First-principles data

formula & system & experiment & method & calculated minimum vertical band gap [eV] \\
\hline
4H-ZnS & +1.6% equibiaxial strain in (10$\bar{1}$0) & unstrained ZnS (4H, P63mc): band gap 3.85 eV & GW (G0W0@PBE) & 3.179 \\